Computed values

Calculations on the band of the Si-H stretch of SiH bonded to three Si (3 modes per cell) at the reacting site after the step AsH3(g) → AsH2* + H* (at two bonded surface atoms (bare Si and bare Si)) on otherwise hydrogen-covered silicon (110) face (slab model with a cell area of 1.3 nm²) with DFT-PBEsol (remark: the product may have lower forms) yield an ω_harm (intensity-weighted mean) of 2085 1/cm.
With r2SCAN+rVV10, we obtain for the band of the O-H stretch of hydrogen-bonded OH bonded to Si (one mode per cell) at the reacting site after the step Hf-O-H* + HfCl4 → Hf-O-HfCl3* + HCl (earlier: HfCl4 binds at O-H and loses Cl as HCl, then H2O replaces the grafted group's Cl with OH, releasing HCl (three times)) on hydroxylated α-cristobalite SiO₂(101) (single silanols, 4.9 OH/nm²) (slab model with a cell area of 1.6 nm²) (remark: such values missed their lab check in r2SCAN+rVV10; the product may have lower forms) an ω_harm of 3550 1/cm and a vibrational wavenumber in the harmonic approximation with hydrogen exchanged for deuterium of 2589 1/cm.